First-principles data

| compound | symmetry | case | functional | result |
|---|---|---|---|---|
| monoclinic Al₂SSe₂ | Cm | on the lattice of Ga2SSe2 | DFT-HSE06 | calculated band gap Eg 2.30 eV |
| Zr3SnO8 | I-42m | - | DFT-PBEsol | calculated band gap Eg 3.71 eV |
| monoclinic ordered W₀.₅Mo₀.₅Al | Pm | - | TM | electronic DOS in a window of about ±0.2 eV centered on the Fermi energy 0.499 states/eV per atom |
| tetragonal ordered Mg₀.₅Zn₀.₅S | I4̄2d | - | DSH | calculated band gap Eg 4.61 eV |